DFT results

| crystal | system | theory | remark | O K-edge absorption threshold (taken at a cross-section of 0.25 Mb) [eV] | absorption-weighted mean photon energy ⟨E⟩ at the O K edge from 528 to 548 eV [eV] | energy position E_max of the only O K-edge XAS maximum [eV] |
|---|---|---|---|---|---|---|
| amorphous InGaZnO4 | O atom (neighbours Ga at 1.80 Å (which has 4 O), Zn at 1.99 Å (4 O), Zn at 2.04 Å (5 O)), defect-free, quenched sample 1, rearranged to a lower form, 1 eV broadening, energy scale calibrated to ZnO's measured peak | r²SCAN with a full core hole | such values missed their lab check; a learned potential made the glass | 531.71 | 538.61 | 536.3 |